* Zn4Mg3O7 (R3m, rhombohedral), R3m order with 29% unlike pairs: MACE-MPA-0 (machine-learned potential) incompressibility 124 GPa